First-principles data

When neutral antisite Cl on the N sublattice (ClN) in RbNiC$_{2}$N$_{2}$Cl (I4/mmm, #139) (28-atom supercell, referenced to the pure elements) is calculated with SevenNet-l3i5 (machine-learned potential), the energy of formation is 3.47 eV.
When Zr3Se2Te4 (P-3m1) is calculated with r²SCAN+D3(BJ), the unit-cell parameter a is 3.906 Å and the lattice constant c is 19.73 Å.
We ran PBEsol on Mg$_{2}$AgAlSe$_{4}$ (I-42m, #121) and found that its softest optical mode frequency at q = 0 (negative if unstable) is 42.73 cm⁻¹, its direction-averaged optical dielectric constant is 5.820 and its polarization-averaged long-wavelength refractive index is 2.413.
We ran r2SCAN on a (1 0 0)-oriented surface of Ga$_{4}$AlPSb$_{4}$ (Imm2, #44) (8.5-Å-thick slab) and found that its conduction band minimum below the vacuum level is 4.22 eV.